{"formula": "Sr₂GdNbO₆", "sg": "P2₁/c", "case": "Y_Sr, Y doping level: 12.5%", "xc": "HISS", "theoretical energy gap between occupied and unoccupied states [eV]": 0.226, "total spin magnetic moment of the cell [Bohr magnetons]": 29, "max. atomic spin moment ms [Bohr magnetons]": 6.919}
{"formula": "LiSn₇Se₈", "sg": "I4/mmm", "case": "far configuration", "xc": "HSE06", "theoretical energy gap between occupied and unoccupied states [eV]": 0.000}